Within AM05, Rb$_2$HgF$_4$ [I4/mmm] is found to have a volume of 20.3 Å^3/atom.
ordered SrHf$_{0.5}$Ti$_{0.5}$O$_3$ [P4/mmm] was studied in r²SCAN, where its electron effective mass equals 0.69 m0.
Within r²SCAN, WIrO6 [P4/mmm] (+1.2% uniaxial strain along [001]) is found to have a mean transverse strain ε$_{trans}$ of -0.096 %.
ZrSnTe4 [Cmmm] was studied in PBEsol, where its DOS near E$_F$ (about ±0.2 eV) equals 0.548 states/eV per atom.
Nb$_6$AlAs [Pm-3] was studied in LAK, where its volume equals 18.1 Å^3/atom.
Hf$_2$TiCN$_2$ [I4/mmm] was studied in PBE (remark: doubtful: it includes the strain energy of another functional's geometry), where its E$_{form}$ equals -1.46 eV per atom.
Within PBE, LaScSi$_2$O$_7$ [C2] (-1% biaxial strain in the (001) plane) (remark: doubtful) is found to have an electron effective mass of 2.36 m0.
wurtzite ZnO [P63mc] (+1.6% uniaxial strain along [1-100]) was studied in GW (G0W0 from PBE), where its computed band gap equals 1.85 eV. In the lab, unstrained ZnO (P63mc) shows a band gap of 3.2 eV (bulk).